{"compound": "Sb2Se3", "space_group": "Pnma", "system": "biaxially strained by +1.5% in the (100) plane, cell otherwise fixed", "method": "PBE+D3(BJ)", "average nearest-neighbor distance [angstrom]": 2.687, "minimum first-shell distance around Se [angstrom]": 2.633, "longest Se–neighbour distance in the first coordination sphere [angstrom]": 2.811}
{"compound": "O3WZn", "space_group": "C2/m", "method": "r2SCAN", "remark": "doubtful: the gap is so narrow that the bands may be crossed or inverted", "calculated minimum vertical band gap [eV]": 0.384}